Computed values

amorphous Zr$_{0.9}$Nb$_{0.1}$O$_{1.49}$N$_{0.37}$ deposited on SiGe; dielectric-dependent PBE0 (remark: a learned potential made the glass; this method failed its lab check); calculated E$_{g}$ (insulator) 3.948 eV
amorphous La$_{0.7}$Hf$_{0.3}$O$_{1.41}$N$_{0.16}$ deposited on 4H-SiC; dielectric-dependent PBE0 (remark: a learned potential made the glass); calculated E$_{g}$ (insulator) 4.604 eV
amorphous Ti$_{0.6}$Ga$_{0.4}$O$_{1.8}$ deposited on InSb; dielectric-dependent PBE0 (remark: a learned potential made the glass; this method failed its lab check); calculated E$_{g}$ (insulator) 5.157 eV
amorphous Al$_{0.8}$Sm$_{0.2}$O$_{1.09}$N$_{0.27}$ deposited on GaN; dielectric-dependent PBE0 (remark: a learned potential made the glass; 4f levels left out); calculated E$_{g}$ (insulator) 5.381 eV